Simulation summary

compound; system; method; greatest force pulling the F back [eV/Å]; rise of the F at the greatest force [Å]; angle of its flight from the normal (as the F comes clear) [degrees]; kinetic energy of its lateral motion (as the F comes clear) [eV]; kinetic energy of the slab (as the F comes clear) [eV]; largest displacement in the slab (as the F comes clear) [Å]
germanium (100) (clean p(2×2) asymmetric-dimer starting surface, HF uptake 3.1 nm⁻²); recoil ejection of F from the surface, kick along the outward normal to the F atom, which has 1 F-Ge bond to the surface and is outermost, 1.28 nm² cell at 0 K, one trajectory after a recoil of 5.242 eV; r2SCAN molecular dynamics; 3.20; 0.53; 18; 0.08; 0.11; 0.33